Calculated properties

Compound & Case & Functional & Remark & Et − Ev (+2/0), Si0.75Ge0.25 [eV] \\
\hline
an O vacancy with added 2 F near the interface of SiO2 on Si0.75Ge0.25(001) strained to Si & 0.4 Å into the amorphous SiO2 from interface 1 & HSE & one site in one model; one charge is only metastable; this method missed its lab check & -0.69 \\